AM05 run on CuPt₂Ti (No. 139) finished: electronic density of states near the Fermi level (within about 0.2 eV) = 0.433 states/eV per atom, average Fermi velocity = 4.913 10⁵ m/s
PBEsol run on Ru2Al3 (I4/mmm), +3.38% shear strain between [100] and [001] finished: electronic density of states near the Fermi level (within about 0.2 eV) = 0.280 states/eV per atom, E(ε) − E(0) = 5.801 meV per atom, τ_shear = 4.046 GPa
rev-vdW-DF2 run on AuCuZn₄ (No. 123), lattice fixed to that of Pd₄AuCu finished: electronic density of states near the Fermi level (within about 0.2 eV) = 0.231 states/eV per atom
LAK run on CaScCu2Ga2 (P-3m1) finished: electronic density of states near the Fermi level (within about 0.2 eV) = 0.417 states/eV per atom
PBEsol run on Ti2V3Ni (R-3m) finished: electronic density of states near the Fermi level (within about 0.2 eV) = 0.935 states/eV per atom, G_VRH = 73.28 GPa, VRH Young's modulus = 192.9 GPa, c11 = 258.4 GPa, c12 = 122.8 GPa, c13 = 129.9 GPa
MS-B86bl run on N₃YZr₂ (No. 139), under biaxial strain of -0.5% in the (001) plane finished: electronic density of states near the Fermi level (within about 0.2 eV) = 0.259 states/eV per atom, E(ε) − E(0) = 1.232 meV per atom, half-trace of the in-plane stress tensor (compression negative) = -2.619 GPa
OFR2 run on Pb2CaSbBr2Cl (P4/mmm) finished: electronic density of states near the Fermi level (within about 0.2 eV) = 0.150 states/eV per atom
LDA run on PbYZr (No. 129) finished: electronic density of states near the Fermi level (within about 0.2 eV) = 0.833 states/eV per atom